formula  symmetry  system  theory  remark  result
Fe₄Si₃Ge₃  C222  -  r²SCAN  -  largest Fe–ligand distance in the first coordination shell 2.929 Å
Y₂FeC  Immm  +1% (001) biaxial strain  PBEsol  -  largest Fe–ligand distance in the first coordination shell 1.834 Å; ε⊥ (normal to the (001) plane) -1.126 %
NaFeF3  Cmcm  -2% uniaxial strain along [010]  PBEsol  -  largest Fe–ligand distance in the first coordination shell 2.085 Å; mean strain normal to the load axis 0.783 %
Fe₁₃Ga₃  Amm2  at 5 GPa  r²SCAN  -  largest Fe–ligand distance in the first coordination shell 3.110 Å; relative volume variation -2.847 %
Fe₄Co₄PtNi  Amm2  [001] axis strained uniaxially by -1.5%  PBEsol  -  largest Fe–ligand distance in the first coordination shell 2.563 Å; mean strain normal to the load axis 0.542 %
Fe₂Pt₃Ni₂  Cm  -1% (010) biaxial strain  PBEsol  -  largest Fe–ligand distance in the first coordination shell 2.742 Å; ε⊥ (normal to the (010) plane) 0.862 %
FeRhNi₄  Amm2  -  PBEsol  -  largest Fe–ligand distance in the first coordination shell 2.583 Å
VFe₂Pt₂  C2/m  [010] axis strained uniaxially by -2%  PBEsol  doubtful  largest Fe–ligand distance in the first coordination shell 2.726 Å; mean strain normal to the load axis 0.827 %